Calculations on CaAuAgGe2 (I-4m2) (on the lattice of CaAuCuGe2) with optB88-vdW yield a D(E) averaged from about 0.2 eV below to about 0.2 eV above EF of 0.269 states/eV per atom. Calculations on cubic Zr-Pd-Cu compound ZrPdCu4 (F-43m) with HSE06 yield a bulk modulus K of 151 GPa. With r2SCAN, we obtain for hexagonal YNi6P4 (yttrium nickel phosphide) (P-6m2) a D(E) averaged from about 0.4 eV below to about 0.4 eV above EF of 0.490 states/eV per atom. With vdW-DF-cx, we obtain for cubic Ir-Pd compound IrPd3 (Pm-3m) a volume per atom of 14.4 Å^3/atom.